Relaxed structures from a DFT study of these cases:
- tricarbonyl(cycloheptatriene)molybdenum adsorbed on a full inhibitor layer of ethanol (bound by EtOH → C2H5O* + ½ H2; 6.7 per nm²) on bare W(110)
- the reaction Mo(cht)(CO)3 → C10H7MoO3* + H* (by C-H scission; Mo(cht)(CO)3 = tricarbonyl(cycloheptatriene)molybdenum) at a full inhibitor layer of ethanol (bound by EtOH → C2H5O* + ½ H2; 6.7 per nm²) on bare W(110)
- the reaction Mo(cht)(CO)3 → Mo(cht)(CO)2* + CO* (Mo(cht)(CO)3 = tricarbonyl(cycloheptatriene)molybdenum) at a full inhibitor layer of ethanol (bound by EtOH → C2H5O* + ½ H2; 6.7 per nm²) on bare W(110)
- the reaction [C2H5O]* + Mo(cht)(CO)3 → [C2H5O]Mo(cht)(CO)2* + CO (Mo(cht)(CO)3 = tricarbonyl(cycloheptatriene)molybdenum) at a full inhibitor layer of ethanol (bound by EtOH → C2H5O* + ½ H2; 6.7 per nm²) on bare W(110)
- tricarbonyl(cycloheptatriene)molybdenum adsorbed on a full inhibitor layer of ethanol (bound by EtOH → C2H5O* + ½ H2; 6.7 per nm²), less one molecule per cell, on bare W(110)
- the reaction Mo(cht)(CO)3 → C10H7MoO3* + H* (by C-H scission; Mo(cht)(CO)3 = tricarbonyl(cycloheptatriene)molybdenum) at a full inhibitor layer of ethanol (bound by EtOH → C2H5O* + ½ H2; 6.7 per nm²), less one molecule per cell, on bare W(110)
- the reaction [C2H5O]* + Mo(cht)(CO)3 → [C2H5O]Mo(cht)(CO)2* + CO (Mo(cht)(CO)3 = tricarbonyl(cycloheptatriene)molybdenum) at a full inhibitor layer of ethanol (bound by EtOH → C2H5O* + ½ H2; 6.7 per nm²), less one molecule per cell, on bare W(110)
- the reaction Mo(cht)(CO)3 → Mo(cht)(CO)2* + CO* (Mo(cht)(CO)3 = tricarbonyl(cycloheptatriene)molybdenum) at a full inhibitor layer of ethanol (bound by EtOH → C2H5O* + ½ H2; 6.7 per nm²), less one molecule per cell, on bare W(110)

They can include metastable forms and reference structures, such as a clean host or a free molecule. Learned potentials proposed many of the starting structures, and made any amorphous part.

A slab (C30H58MoO13W84), relaxed in r2SCAN+rVV10 with the first 42 atoms held:
186
Lattice="12.9382 0 0 -5.9863 11.47 0 0 0 30" pbc="T T F"
W 3.862 0.273 6
W 11.586 0.819 6
W 6.373 1.365 6
W 1.159 1.912 6
W 8.883 2.458 6
W 3.669 3.004 6
W -1.545 3.55 6
W 6.179 4.096 6
W 0.965 4.643 6
W 8.69 5.189 6
W 3.476 5.735 6
W -1.738 6.281 6
W 5.986 6.827 6
W 0.772 7.374 6
W 8.497 7.92 6
W 3.283 8.466 6
W -1.931 9.012 6
W 5.793 9.558 6
W 0.579 10.104 6
W -4.635 10.651 6
W 3.09 11.197 6
W 0 0 8.235
W 7.724 0.546 8.235
W 2.51 1.092 8.235
W 10.235 1.639 8.235
W 5.021 2.185 8.235
W -0.193 2.731 8.235
W 7.531 3.277 8.235
W 2.317 3.823 8.235
W 10.042 4.37 8.235
W 4.828 4.916 8.235
W -0.386 5.462 8.235
W 7.338 6.008 8.235
W 2.124 6.554 8.235
W -3.09 7.101 8.235
W 4.635 7.647 8.235
W -0.579 8.193 8.235
W 7.145 8.739 8.235
W 1.931 9.285 8.235
W -3.283 9.832 8.235
W 4.441 10.378 8.235
W -0.772 10.924 8.235
W 8.889 2.463 10.447
W 3.862 0.268 10.488
W 11.578 0.808 10.48
W 6.376 1.375 10.463
W 1.159 1.917 10.469
W 3.664 3.009 10.494
W -1.547 3.55 10.473
W 6.193 4.106 10.455
W 0.961 4.645 10.48
W 8.696 5.196 10.478
W 3.484 5.752 10.489
W -1.731 6.294 10.464
W 5.989 6.836 10.476
W 0.764 7.378 10.47
W 8.502 7.908 10.475
W 3.285 8.469 10.474
W -1.932 9.011 10.479
W 5.77 9.528 10.523
W 0.571 10.089 10.465
W -4.637 10.646 10.462
W 3.091 11.183 10.481
W 7.718 0.564 12.523
W 0.059 0.06 12.606
W 2.421 1.027 12.648
W 5.106 2.207 12.635
W -0.284 2.71 12.637
W 10.04 4.381 12.551
W 4.81 4.922 12.597
W 2.173 6.513 12.595
W -0.543 8.143 12.649
W 7.119 8.675 12.607
W -3.216 9.848 12.643
W 10.241 1.676 12.687
W 7.489 3.278 12.681
W 2.343 3.748 12.707
W -0.351 5.47 12.687
W 7.341 6.023 12.661
W -3.089 7.115 12.688
W 1.924 9.299 12.683
W 4.306 10.378 12.734
W -0.806 10.95 12.677
W 4.64 7.679 12.887
O 3.117 5.176 14.079
O 6.473 10.137 14.083
O 10.179 0.337 14.318
O 5.001 0.9 14.282
O 2.547 2.342 14.302
O -0.091 4.07 14.307
O 7.288 4.631 14.342
O -3.465 8.545 14.319
O 0.649 8.807 14.328
O 4.748 7.698 14.818
H 8.212 0.175 14.934
H 0.805 1.655 15.144
H -1.984 4.061 15.105
H 1.075 6.96 15.132
H 6.738 1.514 15.2
H 9.125 4.416 15.247
H -1.673 8.929 15.263
H -4.879 10.641 15.264
C 9.23 0.23 15.371
C -0.952 3.875 15.437
H 6.699 7.422 15.399
C 7.069 10.203 15.404
C 5.735 1.151 15.474
C 1.773 2.058 15.473
H 4.878 4.12 15.492
C 8.142 4.859 15.461
C 3.049 5.245 15.527
C 0.863 7.983 15.479
C -2.729 8.784 15.518
H 8.3 5.934 15.561
H 5.667 6.036 15.582
H 2.861 0.244 15.713
H -0.905 2.821 15.729
C 5.686 7.12 15.703
H 0.257 10.566 15.745
H 9.231 2.323 15.783
H 2.02 5.015 15.8
H 3.253 6.284 15.776
H 2.907 8.55 15.813
H 7.205 9.18 15.756
H -3.087 9.725 15.95
H 3.395 10.739 15.869
H 12.127 0.563 16.04
H 5.234 1.97 15.998
H 1.582 2.989 16.011
H -0.084 7.938 16.03
H -2.606 6.711 16.066
C 4.048 4.317 16.179
C 2.492 1.056 16.341
C 9.34 1.386 16.332
H -0.571 5.813 16.284
C -0.172 11.381 16.329
C 1.969 8.495 16.368
C 6.255 11.004 16.379
H 3.606 3.366 16.452
C -2.909 7.661 16.511
H 5.265 10.572 16.514
H 7.265 3.248 16.594
C -0.596 4.77 16.598
C 7.568 4.285 16.74
H -1.162 11.069 16.668
H 10.301 1.391 16.847
H 3.347 1.502 16.846
H -3.951 7.583 16.832
H 1.732 9.477 16.778
H 0.368 4.512 17.037
H 1.817 0.662 17.103
H 8.551 1.324 17.085
H 4.451 4.775 17.083
H 6.701 4.852 17.079
C 5.412 7.504 17.143
H 6.442 0.089 17.206
H 2.099 7.805 17.204
H 5.409 8.587 17.271
H 6.759 11.01 17.349
H -1.351 4.662 17.382
H -2.293 7.84 17.397
H 8.326 4.311 17.529
H 4.448 7.123 17.485
H 6.192 7.09 17.79
H 5.378 2.729 18.32
O 2.285 5.664 18.535
H 4.225 0.716 18.681
O 0.307 2.095 18.821
C 2.543 4.719 19.155
C 5.029 2.56 19.333
C 1.272 2.436 19.365
C 4.335 1.356 19.548
H 5.516 4.583 19.788
Mo 2.898 3.119 20.229
C 5.201 3.649 20.245
H 2.953 0.107 20.58
C 3.644 0.93 20.726
C 4.881 3.674 21.59
C 1.773 3.914 21.642
C 3.654 1.545 21.963
H 4.945 4.633 22.089
H 5.714 1.9 22.496
C 4.762 2.444 22.456
O 1.147 4.362 22.501
H 2.949 1.173 22.697
H 4.531 2.755 23.474

A slab (C30H58MoO13W84), relaxed in r2SCAN+rVV10 with the first 42 atoms held:
186
Lattice="12.9382 0 0 -5.9863 11.47 0 0 0 30" pbc="T T F"
W 3.862 0.273 6
W 11.586 0.819 6
W 6.373 1.365 6
W 1.159 1.912 6
W 8.883 2.458 6
W 3.669 3.004 6
W -1.545 3.55 6
W 6.179 4.096 6
W 0.965 4.643 6
W 8.69 5.189 6
W 3.476 5.735 6
W -1.738 6.281 6
W 5.986 6.827 6
W 0.772 7.374 6
W 8.497 7.92 6
W 3.283 8.466 6
W -1.931 9.012 6
W 5.793 9.558 6
W 0.579 10.104 6
W -4.635 10.651 6
W 3.09 11.197 6
W 0 0 8.235
W 7.724 0.546 8.235
W 2.51 1.092 8.235
W 10.235 1.639 8.235
W 5.021 2.185 8.235
W -0.193 2.731 8.235
W 7.531 3.277 8.235
W 2.317 3.823 8.235
W 10.042 4.37 8.235
W 4.828 4.916 8.235
W -0.386 5.462 8.235
W 7.338 6.008 8.235
W 2.124 6.554 8.235
W -3.09 7.101 8.235
W 4.635 7.647 8.235
W -0.579 8.193 8.235
W 7.145 8.739 8.235
W 1.931 9.285 8.235
W -3.283 9.832 8.235
W 4.441 10.378 8.235
W -0.772 10.924 8.235
W 8.89 2.463 10.446
W 3.862 0.268 10.488
W 11.578 0.808 10.48
W 6.376 1.376 10.463
W 1.158 1.916 10.469
W 3.664 3.009 10.494
W -1.548 3.549 10.474
W 6.193 4.106 10.455
W 0.96 4.645 10.481
W 8.696 5.197 10.477
W 3.484 5.752 10.489
W -1.731 6.293 10.464
W 5.989 6.836 10.476
W 0.764 7.378 10.47
W 8.502 7.909 10.475
W 3.285 8.469 10.474
W -1.932 9.011 10.479
W 5.77 9.528 10.523
W 0.572 10.089 10.465
W -4.637 10.646 10.462
W 3.091 11.183 10.481
W 7.718 0.566 12.523
W 0.06 0.06 12.608
W 2.422 1.026 12.649
W 5.104 2.209 12.635
W -0.284 2.709 12.639
W 10.038 4.381 12.551
W 4.808 4.921 12.599
W 2.174 6.514 12.595
W -0.541 8.143 12.648
W 7.12 8.677 12.607
W -3.215 9.848 12.643
W 10.241 1.674 12.688
W 7.486 3.282 12.679
W 2.343 3.747 12.708
W -0.35 5.47 12.686
W 7.339 6.027 12.659
W -3.087 7.115 12.689
W 1.925 9.299 12.683
W 4.306 10.377 12.732
W -0.804 10.952 12.676
W 4.642 7.678 12.889
O 3.116 5.174 14.081
O 6.486 10.135 14.09
O 10.185 0.333 14.319
O 5 0.904 14.282
O 2.547 2.34 14.304
O -0.087 4.073 14.308
O 7.279 4.639 14.34
O -3.452 8.541 14.322
O 0.649 8.807 14.328
O 4.746 7.702 14.819
H 8.218 0.167 14.935
H -1.976 4.136 15.114
H 1.085 6.958 15.122
H 6.742 1.515 15.192
H 0.808 1.654 15.154
H 9.116 4.402 15.238
H -1.664 8.965 15.257
H -4.865 10.654 15.264
C 9.234 0.228 15.372
C -0.955 3.886 15.436
H 6.698 7.442 15.406
C 7.086 10.21 15.408
C 5.739 1.154 15.471
C 1.778 2.055 15.477
H 4.909 4.164 15.505
C 8.141 4.86 15.455
C 3.053 5.245 15.528
C 0.862 7.977 15.474
C -2.712 8.778 15.52
H 8.315 5.934 15.551
H 5.677 6.049 15.59
H 2.876 0.244 15.712
H -0.959 2.822 15.696
C 5.687 7.133 15.708
H 0.261 10.57 15.741
H 9.227 2.323 15.773
H 2.026 5.013 15.807
H 3.256 6.284 15.775
H 2.899 8.559 15.824
H 7.23 9.19 15.764
H 3.403 10.74 15.875
H 12.134 0.567 16.039
H 5.242 1.975 15.995
H 1.592 2.985 16.017
H -2.522 6.697 16.013
H -0.089 7.92 16.017
H -3.098 9.696 15.976
C 4.057 4.321 16.176
C 2.501 1.052 16.343
C 9.34 1.389 16.327
H -0.469 5.776 16.345
C -0.165 11.385 16.326
H 3.631 3.352 16.406
C 1.958 8.492 16.373
C 6.269 11.01 16.382
C -2.842 7.627 16.489
H 5.281 10.574 16.518
H 7.253 3.262 16.597
C -0.554 4.726 16.624
C 7.567 4.296 16.739
H -1.153 11.075 16.671
H 10.3 1.401 16.843
H -3.876 7.512 16.825
H 1.711 9.468 16.79
H 3.352 1.501 16.853
H 1.827 0.65 17.1
H 8.551 1.328 17.08
H 0.392 4.401 17.057
H 4.425 4.76 17.104
H 6.707 4.873 17.08
C 5.407 7.517 17.147
H 6.456 0.093 17.2
H 2.089 7.796 17.205
H 5.384 8.6 17.271
H -1.316 4.636 17.403
H -2.215 7.801 17.367
H 6.772 11.022 17.351
H 8.329 4.318 17.523
H 4.45 7.121 17.491
H 6.195 7.12 17.795
H 5.389 2.767 18.341
O 2.254 5.675 18.547
H 4.258 0.739 18.693
O 0.316 2.058 18.821
C 2.52 4.73 19.164
C 1.276 2.418 19.361
C 5.032 2.593 19.351
C 4.352 1.381 19.561
H 5.49 4.621 19.811
Mo 2.888 3.127 20.232
C 5.181 3.684 20.265
H 2.978 0.113 20.58
C 3.658 0.945 20.733
C 4.847 3.705 21.607
C 1.744 3.898 21.643
C 3.648 1.559 21.97
H 4.898 4.665 22.105
H 5.696 1.947 22.531
C 4.735 2.476 22.475
O 1.112 4.334 22.504
H 2.942 1.176 22.697
H 4.485 2.787 23.489

A slab (C20H50O10W84), relaxed in r2SCAN+rVV10 with the first 42 atoms held:
164
Lattice="12.9382 0 0 -5.9863 11.47 0 0 0 25" pbc="T T F"
W 3.862 0.273 6
W 11.586 0.819 6
W 6.373 1.365 6
W 1.159 1.912 6
W 8.883 2.458 6
W 3.669 3.004 6
W -1.545 3.55 6
W 6.179 4.096 6
W 0.965 4.643 6
W 8.69 5.189 6
W 3.476 5.735 6
W -1.738 6.281 6
W 5.986 6.827 6
W 0.772 7.374 6
W 8.497 7.92 6
W 3.283 8.466 6
W -1.931 9.012 6
W 5.793 9.558 6
W 0.579 10.104 6
W -4.635 10.651 6
W 3.09 11.197 6
W 0 0 8.235
W 7.724 0.546 8.235
W 2.51 1.092 8.235
W 10.235 1.639 8.235
W 5.021 2.185 8.235
W -0.193 2.731 8.235
W 7.531 3.277 8.235
W 2.317 3.823 8.235
W 10.042 4.37 8.235
W 4.828 4.916 8.235
W -0.386 5.462 8.235
W 7.338 6.008 8.235
W 2.124 6.554 8.235
W -3.09 7.101 8.235
W 4.635 7.647 8.235
W -0.579 8.193 8.235
W 7.145 8.739 8.235
W 1.931 9.285 8.235
W -3.283 9.832 8.235
W 4.441 10.378 8.235
W -0.772 10.924 8.235
W 8.89 2.483 10.428
W 3.858 0.273 10.492
W 11.584 0.824 10.478
W 6.37 1.365 10.465
W 1.164 1.895 10.479
W 3.678 3.002 10.503
W -1.529 3.582 10.465
W 6.204 4.124 10.461
W 0.986 4.652 10.467
W 8.705 5.211 10.468
W 3.491 5.732 10.498
W -1.735 6.29 10.46
W 5.988 6.826 10.471
W 0.752 7.352 10.481
W 8.482 7.9 10.504
W 3.262 8.448 10.47
W -1.943 9.018 10.469
W 5.778 9.547 10.517
W 0.566 10.097 10.458
W -4.646 10.648 10.489
W 3.092 11.199 10.455
W 7.759 0.536 12.542
W -0.197 2.773 12.529
W 10.233 1.69 12.624
W 7.58 3.27 12.57
W 10.044 4.398 12.587
W 4.855 4.894 12.621
W 2.12 6.483 12.644
W -0.53 8.176 12.585
W 7.07 8.735 12.649
W 1.952 9.341 12.618
W -3.197 9.847 12.643
W 4.316 10.344 12.617
W 2.414 1.024 12.662
W 5.149 2.197 12.659
W 2.337 3.755 12.703
W -3.073 7.109 12.663
W -0.808 10.932 12.687
W 0.026 0.008 12.81
W -0.406 5.421 12.847
W 7.339 6.003 12.869
W 4.651 7.715 12.854
O 10.998 0.294 14.045
O 1.21 7.981 14.048
O 3.156 5.127 14.095
O 5.103 0.878 14.327
O 2.456 2.337 14.347
O -3.108 8.373 14.335
O 7.045 10.035 14.388
O -0.242 5.261 14.783
O 7.297 5.909 14.805
O 4.496 7.521 14.773
H -1.197 7.992 15.011
H 6.89 0.291 15.137
H 0.797 1.378 15.094
C -2.098 8.551 15.324
H -4.089 10.455 15.299
C 6.08 0.994 15.369
H 6.509 2.002 15.351
H 9.409 2.097 15.388
C 1.471 2.202 15.375
H 0.859 3.114 15.4
H -1.83 9.614 15.353
C 10.91 0.542 15.464
H 4.473 3.27 15.549
H 8.955 4.906 15.467
C 3.189 4.993 15.536
C 1.411 7.914 15.477
C -5.032 9.937 15.531
H 8.769 0.47 15.647
H -1.475 3.843 15.592
H 7.443 4.017 15.586
H 5.311 4.841 15.593
H 2.445 7.606 15.606
H 11.726 1.23 15.702
C 7.891 5.018 15.716
H -2.068 5.495 15.677
H 8.131 8.88 15.651
H 2.274 4.486 15.838
C -1.162 4.885 15.778
H 0.743 7.13 15.839
H 6.254 7.783 15.775
H 5.156 9.167 15.754
C 9.594 1.139 15.885
H 3.179 5.997 15.943
C 5.202 8.079 15.854
H 0.215 9.653 15.931
H 1.959 9.948 15.855
C 4.446 4.281 15.955
H 5.097 11.062 15.962
C 1.192 9.234 16.162
C 5.487 0.7 16.73
H 2.636 0.967 16.692
C 2.09 1.911 16.723
H -2.824 7.032 16.68
C -2.508 8.074 16.702
H -1.057 11.232 16.728
H 0.19 0.069 16.803
C 7.357 10.476 16.837
H 9.614 1.302 16.968
H 4.815 1.497 17.044
H 2.776 2.697 17.033
H 4.503 4.226 17.047
C 7.709 5.492 17.145
H -3.317 8.67 17.122
C -0.575 5.016 17.17
C 4.652 7.668 17.21
H 1.262 9.094 17.245
H 6.465 9.946 17.168
H 0.328 4.409 17.273
H 8.061 6.519 17.256
H 6.661 5.461 17.443
H -0.318 6.052 17.402
H 4.704 6.589 17.355
H 3.62 7.992 17.354
H -1.648 8.158 17.374
H 6.292 0.619 17.466
H 1.305 1.832 17.479
H -4.81 10.329 17.599
H 8.28 4.855 17.826
H -1.303 4.675 17.911
H 5.258 8.131 17.993

A slab (C30H58MoO13W84), relaxed in r2SCAN+rVV10 with the first 42 atoms held:
186
Lattice="12.9382 0 0 -5.9863 11.47 0 0 0 30" pbc="T T F"
W 3.862 0.273 6
W 11.586 0.819 6
W 6.373 1.365 6
W 1.159 1.912 6
W 8.883 2.458 6
W 3.669 3.004 6
W -1.545 3.55 6
W 6.179 4.096 6
W 0.965 4.643 6
W 8.69 5.189 6
W 3.476 5.735 6
W -1.738 6.281 6
W 5.986 6.827 6
W 0.772 7.374 6
W 8.497 7.92 6
W 3.283 8.466 6
W -1.931 9.012 6
W 5.793 9.558 6
W 0.579 10.104 6
W -4.635 10.651 6
W 3.09 11.197 6
W 0 0 8.235
W 7.724 0.546 8.235
W 2.51 1.092 8.235
W 10.235 1.639 8.235
W 5.021 2.185 8.235
W -0.193 2.731 8.235
W 7.531 3.277 8.235
W 2.317 3.823 8.235
W 10.042 4.37 8.235
W 4.828 4.916 8.235
W -0.386 5.462 8.235
W 7.338 6.008 8.235
W 2.124 6.554 8.235
W -3.09 7.101 8.235
W 4.635 7.647 8.235
W -0.579 8.193 8.235
W 7.145 8.739 8.235
W 1.931 9.285 8.235
W -3.283 9.832 8.235
W 4.441 10.378 8.235
W -0.772 10.924 8.235
W 8.893 2.487 10.432
W 3.272 8.454 10.441
W 3.084 11.2 10.445
W 3.857 0.274 10.498
W 11.583 0.823 10.48
W 6.37 1.371 10.46
W 1.165 1.893 10.487
W 3.677 3.003 10.511
W -1.528 3.577 10.469
W 6.203 4.128 10.462
W 0.979 4.648 10.457
W 8.706 5.212 10.47
W 3.489 5.742 10.494
W -1.724 6.297 10.471
W 5.985 6.825 10.472
W 0.757 7.362 10.477
W 8.484 7.898 10.503
W -1.94 9.014 10.483
W 5.779 9.542 10.511
W 0.564 10.096 10.452
W -4.642 10.648 10.491
W 7.751 0.557 12.527
W -0.185 2.799 12.544
W 10.216 1.672 12.648
W 7.577 3.276 12.57
W 10.066 4.418 12.598
W 4.881 4.906 12.626
W 2.19 6.484 12.574
W -0.512 8.19 12.633
W 7.077 8.728 12.641
W 1.906 9.349 12.633
W -3.209 9.856 12.649
W 4.309 10.349 12.565
W 2.4 1.032 12.683
W 5.147 2.205 12.672
W 2.339 3.745 12.708
W -3.075 7.1 12.657
W -0.828 10.961 12.675
W -0.355 5.488 12.838
W -5.962 11.461 12.803
W 7.346 6.008 12.886
W 4.635 7.72 12.88
H 11.043 2.965 13.737
O 11.007 0.227 14.019
O 3.158 5.156 14.074
O 5.066 0.854 14.317
O -3.08 8.357 14.317
O 0.759 8.868 14.302
O 2.411 2.355 14.373
O 7.043 10.001 14.377
O -0.253 5.199 14.764
O 7.31 5.937 14.809
O 4.51 7.76 14.78
H 0.674 1.505 15.098
H -1.282 7.752 15.114
H 6.729 0.04 15.21
H 2.317 7.964 15.298
H -1.668 9.463 15.333
H -4.078 10.454 15.254
C 6.001 0.838 15.406
H 6.539 1.794 15.416
C 1.392 2.293 15.382
H 0.843 3.243 15.38
C 1.244 8.125 15.44
C -2.093 8.453 15.353
H 2.829 10.989 15.375
C 10.823 0.229 15.451
H 8.945 1.282 15.48
H 5.309 4.71 15.544
C 3.198 5.094 15.521
H 0.753 7.148 15.457
C -5.01 9.926 15.51
H 4.305 3.254 15.648
H 9.029 5.172 15.608
H 8.17 8.873 15.631
H -1.608 4.017 15.745
H 7.62 4.131 15.729
H -2.014 5.725 15.666
C 9.376 0.339 15.832
H 11.408 1.072 15.837
C -1.179 5.03 15.809
C 7.95 5.181 15.809
H 5.263 10.768 15.81
H 2.249 4.674 15.855
H 3.259 6.124 15.868
H 6.165 8.221 15.872
C 4.393 4.292 15.972
C 5.221 7.69 15.995
H 5.475 6.65 16.188
C 5.295 0.594 16.721
H 2.485 1.04 16.749
H -3.198 7.183 16.696
C -2.634 8.113 16.728
C 1.002 8.894 16.719
H 1.579 9.819 16.742
H -1.344 11.191 16.653
H 0.175 0.054 16.761
C 1.958 1.994 16.751
H -0.048 9.152 16.846
C 7.381 10.469 16.812
H 9.279 0.274 16.92
H 4.087 9.278 16.949
H 4.69 1.452 17.009
H 2.643 2.772 17.086
H 4.478 4.325 17.063
C 4.42 8.257 17.149
H -3.274 8.893 17.135
C -0.533 5.238 17.165
C 7.658 5.73 17.198
H -0.077 6.227 17.236
H 7.71 6.82 17.193
H 6.513 9.921 17.171
H 7.697 2.182 17.317
H 9.999 2.549 17.438
H 0.243 4.491 17.353
H 3.535 7.653 17.36
H -1.801 7.975 17.42
H 6.029 0.399 17.508
H 1.142 1.93 17.476
H 6.669 5.439 17.555
H 1.307 8.3 17.583
H -4.777 10.367 17.571
H 8.39 5.355 17.915
H -1.288 5.158 17.95
H 5.034 8.275 18.053
C 8.06 2.597 18.249
C 9.427 2.815 18.32
H 6.063 2.461 19.005
O 5.194 10.916 19.242
C 7.058 2.8 19.266
H -1.656 3.251 19.31
C 10.209 3.274 19.449
C 10.341 0.177 19.575
O 1.183 10.309 19.599
C 1.797 11.268 19.799
Mo 8.916 1.382 20.101
C 7.246 3.218 20.582
C 9.756 3.588 20.728
H 6.357 3.205 21.203
C 8.429 3.632 21.238
H 10.534 3.813 21.449
C 9.226 0.681 21.941
H 8.337 3.847 22.294
O 9.444 0.259 22.988

A slab (C30H58MoO13W84, net moment 1 μB), relaxed in r2SCAN+rVV10 with the first 42 atoms held:
186
Lattice="12.9382 0 0 -5.9863 11.47 0 0 0 30" pbc="T T F"
W 3.862 0.273 6
W 11.586 0.819 6
W 6.373 1.365 6
W 1.159 1.912 6
W 8.883 2.458 6
W 3.669 3.004 6
W -1.545 3.55 6
W 6.179 4.096 6
W 0.965 4.643 6
W 8.69 5.189 6
W 3.476 5.735 6
W -1.738 6.281 6
W 5.986 6.827 6
W 0.772 7.374 6
W 8.497 7.92 6
W 3.283 8.466 6
W -1.931 9.012 6
W 5.793 9.558 6
W 0.579 10.104 6
W -4.635 10.651 6
W 3.09 11.197 6
W 0 0 8.235
W 7.724 0.546 8.235
W 2.51 1.092 8.235
W 10.235 1.639 8.235
W 5.021 2.185 8.235
W -0.193 2.731 8.235
W 7.531 3.277 8.235
W 2.317 3.823 8.235
W 10.042 4.37 8.235
W 4.828 4.916 8.235
W -0.386 5.462 8.235
W 7.338 6.008 8.235
W 2.124 6.554 8.235
W -3.09 7.101 8.235
W 4.635 7.647 8.235
W -0.579 8.193 8.235
W 7.145 8.739 8.235
W 1.931 9.285 8.235
W -3.283 9.832 8.235
W 4.441 10.378 8.235
W -0.772 10.924 8.235
W 8.893 2.487 10.431
W 3.272 8.454 10.441
W 3.084 11.2 10.444
W 3.857 0.273 10.498
W 11.583 0.823 10.48
W 6.37 1.371 10.46
W 1.165 1.893 10.487
W 3.677 3.003 10.511
W -1.528 3.577 10.469
W 6.203 4.128 10.462
W 0.979 4.648 10.457
W 8.706 5.212 10.47
W 3.489 5.742 10.494
W -1.724 6.297 10.471
W 5.985 6.826 10.472
W 0.757 7.361 10.477
W 8.484 7.898 10.503
W -1.94 9.014 10.483
W 5.779 9.542 10.511
W 0.564 10.096 10.451
W -4.642 10.648 10.492
W 7.751 0.557 12.526
W -0.185 2.798 12.544
W 10.216 1.673 12.648
W 7.577 3.276 12.57
W 10.066 4.419 12.598
W 4.882 4.907 12.627
W 2.19 6.483 12.574
W -0.512 8.189 12.632
W 7.077 8.729 12.642
W 1.906 9.349 12.633
W -3.209 9.855 12.649
W 4.308 10.349 12.565
W 2.4 1.032 12.684
W 5.147 2.205 12.672
W 2.339 3.744 12.709
W -3.075 7.101 12.658
W -0.828 10.961 12.675
W -0.355 5.488 12.838
W -5.963 11.461 12.802
W 7.347 6.008 12.886
W 4.635 7.72 12.88
H 11.043 2.965 13.737
O 11.006 0.227 14.018
O 3.159 5.156 14.074
O 5.065 0.854 14.318
O -3.082 8.358 14.32
O 0.758 8.867 14.302
O 2.41 2.356 14.374
O 7.043 10.002 14.378
O -0.252 5.199 14.765
O 7.311 5.936 14.811
O 4.509 7.763 14.781
H 0.673 1.506 15.099
H -1.282 7.756 15.114
H 6.726 0.036 15.212
H 2.317 7.962 15.295
H -1.67 9.466 15.332
H -4.079 10.459 15.256
C 10.822 0.226 15.449
C 6 0.836 15.407
H 6.542 1.79 15.415
C 1.391 2.294 15.382
H 0.842 3.244 15.38
C 1.245 8.122 15.438
C -2.094 8.457 15.354
H 2.829 10.983 15.372
H 8.941 1.276 15.482
H 5.309 4.711 15.547
C 3.199 5.095 15.521
H 0.754 7.146 15.455
C -5.011 9.93 15.512
H 4.305 3.255 15.649
H 9.031 5.171 15.606
H 8.17 8.877 15.634
H -1.612 4.021 15.745
H 7.624 4.128 15.725
H -2.013 5.73 15.665
C 9.374 0.333 15.831
H 11.405 1.071 15.836
C -1.18 5.033 15.808
C 7.953 5.178 15.808
H 5.263 10.766 15.807
H 2.249 4.675 15.854
H 3.26 6.125 15.868
H 6.166 8.224 15.871
C 4.393 4.292 15.973
C 5.222 7.693 15.995
H 5.477 6.653 16.188
C 5.294 0.597 16.723
H -3.193 7.185 16.702
C -2.632 8.117 16.73
C 1.004 8.891 16.717
H 1.582 9.815 16.741
H -1.347 11.196 16.657
H 0.173 0.057 16.761
H 2.485 1.044 16.75
C 1.956 1.997 16.752
H -0.046 9.151 16.845
C 7.38 10.473 16.813
H 9.278 0.265 16.919
H 4.691 1.458 17.009
H 4.089 9.279 16.953
H 2.64 2.776 17.087
H 4.475 4.326 17.065
H -3.274 8.896 17.137
C -0.534 5.24 17.165
C 7.66 5.724 17.198
H -0.075 6.227 17.236
H 7.717 6.814 17.197
C 4.422 8.259 17.151
H 6.511 9.925 17.173
H 7.681 2.177 17.332
H 9.991 2.532 17.418
H 0.238 4.49 17.355
H 3.538 7.654 17.362
H -1.797 7.983 17.421
H 6.028 0.402 17.509
H 1.14 1.932 17.477
H 6.668 5.437 17.551
H 1.307 8.296 17.581
H -4.779 10.372 17.573
H -1.291 5.164 17.95
H 8.389 5.343 17.915
H 5.038 8.275 18.054
C 8.061 2.585 18.261
C 9.436 2.797 18.311
H 6.075 2.482 19.035
C 7.079 2.801 19.285
H -1.636 3.21 19.272
O 5.233 10.888 19.304
C 10.231 3.237 19.428
C 10.371 0.148 19.611
O 1.172 10.306 19.579
C 1.804 11.252 19.778
Mo 8.932 1.351 20.102
C 7.285 3.222 20.603
C 9.804 3.556 20.716
H 6.402 3.224 21.232
C 8.479 3.627 21.237
H 10.593 3.771 21.428
C 9.181 0.653 21.946
H 8.402 3.858 22.291
O 9.352 0.235 23.004
